Formula; Space group; Functional; Bulk modulus [GPa]
MgSiF6; R-3; SevenNet-0 (machine-learned potential); 38
Pb3CaTe4; Cmmm, #65; PBEsol; 44
Cu2AuIn; P4/mmm, #123; r2SCAN; 131
ordered Sr0.25Ca0.75Cl2; Pm-3m, #221; PBEsol; 42
AgPt7Ge2; Cm, #8; PBEsol; 210
Zn8S6SeTe; R3m, #160; Stillinger-Weber (force field); 100
BaZn2AgGe; I4mm, #107; PBEsol; 61
Ba2Y2Li3Ag; I4mm, #107; PBEsol; 23
Ca2ZnF6; P-3m1; PBEsol; 96
CoNi3; R-3m, #166; PET-OMat-S (machine-learned potential); 198
TaMnRh2; P4/mmm; MACE-MPA-0 (machine-learned potential); 216
Ba2ZrPtO6; Fm-3m, #225; PBEsol; 176
ScPdP; F-43m; PET-OMat-S (machine-learned potential); 108
V6Mo3AlZn2; Immm; MACE-MPA-0 (machine-learned potential); 173
MoNi2Ru; P4/mmm; HSE06; 271
Pb2Si5C; Cmm2, #35; PET-OMat-S (machine-learned potential); 66
Sr2PdO4; Cmmm, #65; LDA; 105
LiCuInAlSe4; I-4, #82; HISS; 51
CaTeO4 (calcium tellurate); P2/c, #13; HSE06; 109
HfTa2C3; Immm; HSE06; 318
InGa2Ge; P4/mmm; HSE06; 54
SrPbAs; Cmcm, #63; PBEsol; 41
Ca2ZrO4; Pbam, #55; rigid-ion Morse (force field); 134
BaScZn4; Pmmm, #47; HSE06; 42